PBE gives rhombohedral CdNi3O6 (space group No. 146) a crystallographic density Dx of 6.27 g/cc, a formation energy with respect to competing phases of 68 meV per atom and an atomization energy per atom of 4.13 eV per atom. r2SCAN+U predicts that SrMnSi2O6 (space group I4/m) has a crystallographic density Dx of 3.52 g/cc and a formation energy with respect to competing phases of 91 meV per atom. PBE predicts that monoclinic Co2SiP4S (space group No. 12) has a crystallographic density Dx of 4.28 g/cc, a formation energy with respect to competing phases of 84 meV per atom, an atomization energy per atom of 4.44 eV per atom and a density of states at the Fermi level of 0.04 per eV per atom. r2SCAN gives YFe4Ge2 (space group P42/mnm) (no spin) a crystallographic density Dx of 7.94 g/cc, an atomization energy per atom of 4.28 eV per atom and a density of states at the Fermi level of 1.652 per eV per atom. r2SCAN gives orthorhombic URhPtGaSi (space group No. 67) a crystallographic density Dx of 11.77 g/cc, a formation energy with respect to competing phases of 141 meV per atom, an atomization energy per atom of 5.62 eV per atom and a density of states at the Fermi level of 0.67 per eV per atom. r2SCAN gives ThIr3Si2 (space group Imma) a crystallographic density Dx of 14.52 g/cc, an atomization energy per atom of 7.13 eV per atom and a density of states at the Fermi level of 0.22 per eV per atom. r2SCAN predicts that orthorhombic CuCdPS4 (space group No. 33) has a crystallographic density Dx of 3.73 g/cc, a formation energy with respect to competing phases of 38 meV per atom and an atomization energy per atom of 3.32 eV per atom. r2SCAN gives cubic BaPt3Se4 (space group No. 223) (spin-unpolarized) a crystallographic density Dx of 9.55 g/cc, an atomization energy per atom of 4.37 eV per atom and a density of states at the Fermi level of 0.096 per eV per atom. r2SCAN+rVV10 predicts that rhombohedral NaYS2 (space group No. 166) has a crystallographic density Dx of 3.27 g/cc, a formation energy with respect to competing phases of -150 meV per atom and an atomization energy per atom of 5.06 eV per atom. PBE gives orthorhombic DyAsS (space group No. 62) a crystallographic density Dx of 7.14 g/cc, a formation energy with respect to competing phases of -63 meV per atom and a density of states at the Fermi level of 0.01 per eV per atom. r2SCAN predicts that rock-salt YbS (space group Fm-3m) has a crystallographic density Dx of 7.94 g/cc, a formation energy with respect to competing phases of -516 meV per atom, an atomization energy per atom of 4.95 eV per atom and a density of states at the Fermi level of 0.51 per eV per atom. Measurements on YbS (Fm-3m) find a density of 7.38 g/cm³ and a cohesive energy of 199.4 kcal/mol (mass spectrometry). r2SCAN gives GdCoIr2B2 (space group P6/mmm) a crystallographic density Dx of 13.74 g/cc, a formation energy with respect to competing phases of 40 meV per atom, an atomization energy per atom of 6.54 eV per atom and a density of states at the Fermi level of 0.23 per eV per atom. r2SCAN gives orthorhombic KBaPtAs (space group No. 62) a crystallographic density Dx of 6.75 g/cc, an atomization energy per atom of 3.71 eV per atom and a density of states at the Fermi level of 0.121 per eV per atom. PBE gives cubic CrS2 (space group No. 205) a crystallographic density Dx of 4.10 g/cc, a formation energy with respect to competing phases of 169 meV per atom, an atomization energy per atom of 3.92 eV per atom and a density of states at the Fermi level of 0.13 per eV per atom. PBE predicts that tetragonal LaOs6B2C (space group No. 139) has a crystallographic density Dx of 15.72 g/cc, a formation energy with respect to competing phases of 163 meV per atom, an atomization energy per atom of 7.56 eV per atom and a density of states at the Fermi level of 0.74 per eV per atom. r2SCAN predicts that monoclinic YAsS (space group No. 11) has a crystallographic density Dx of 5.19 g/cc, an atomization energy per atom of 5.11 eV per atom and a density of states at the Fermi level of 0.01 per eV per atom. LAK gives hexagonal NaBaP (space group No. 189) a crystallographic density Dx of 3.68 g/cc and a formation energy with respect to competing phases of -67 meV per atom. r2SCAN gives orthorhombic EuMgH4 (space group No. 36) a crystallographic density Dx of 4.27 g/cc, a formation energy with respect to competing phases of -4 meV per atom and an atomization energy per atom of 2.69 eV per atom. r2SCAN+rVV10 gives orthorhombic K2NiO2 (space group No. 71) a crystallographic density Dx of 3.91 g/cc, a formation energy with respect to competing phases of 9 meV per atom and an atomization energy per atom of 3.83 eV per atom. r2SCAN predicts that trigonal BaRu2O6 (space group No. 162) has a crystallographic density Dx of 5.38 g/cc, a formation energy with respect to competing phases of -37 meV per atom and an atomization energy per atom of 5.19 eV per atom. r2SCAN+U predicts that cubic Fe2GeO4 (space group No. 227) has a crystallographic density Dx of 5.49 g/cc and a formation energy with respect to competing phases of -42 meV per atom. Experimentally, it has a density of 5.55 g/cm³ (spinel). r2SCAN predicts that monoclinic NaCuNb2S4 (space group No. 10) has a crystallographic density Dx of 4.87 g/cc and an atomization energy per atom of 4.91 eV per atom. r2SCAN gives orthorhombic CuCr2Te3I (space group No. 46) a crystallographic density Dx of 6.14 g/cc, a formation energy with respect to competing phases of 28 meV per atom, an atomization energy per atom of 3.11 eV per atom and a density of states at the Fermi level of 0.05 per eV per atom. LAK predicts that KZnP (space group P-6m2) has a crystallographic density Dx of 3.03 g/cc. r2SCAN+U predicts that triclinic Cs3NiO2(O2)2 (space group No. 2) has a crystallographic density Dx of 3.95 g/cc and a formation energy with respect to competing phases of 12 meV per atom. r2SCAN predicts that Co3Pt (space group Pmm2) has a crystallographic density Dx of 12.78 g/cc, an atomization energy per atom of 5.01 eV per atom and a density of states at the Fermi level of 0.668 per eV per atom. r2SCAN gives trigonal LiBeNbO3 (space group No. 156) a crystallographic density Dx of 4.96 g/cc, a formation energy with respect to competing phases of 74 meV per atom and an atomization energy per atom of 6.05 eV per atom. r2SCAN+rVV10 predicts that monoclinic ThGeF8 (space group No. 8) has a crystallographic density Dx of 5.10 g/cc and a formation energy with respect to competing phases of 19 meV per atom. PBE gives Be2ScAlO5 (space group Cc) a crystallographic density Dx of 3.42 g/cc, a formation energy with respect to competing phases of 133 meV per atom and an atomization energy per atom of 6.31 eV per atom. r2SCAN gives monoclinic ThGe2O6 (space group No. 12) a crystallographic density Dx of 7.06 g/cc, a formation energy with respect to competing phases of 60 meV per atom and an atomization energy per atom of 5.97 eV per atom. r2SCAN+rVV10 gives RbNaCdSe2 (space group P3m1) a crystallographic density Dx of 4.29 g/cc, a formation energy with respect to competing phases of 22 meV per atom and an atomization energy per atom of 2.85 eV per atom. r2SCAN+rVV10 predicts that orthorhombic RbCoO2 (space group No. 46) has a crystallographic density Dx of 4.57 g/cc and an atomization energy per atom of 4.33 eV per atom. In experiments on RbCoO2 (orthorhombic, Pbca), the density is 4.46 g/cm³ (powder, directly measured, not X-ray density).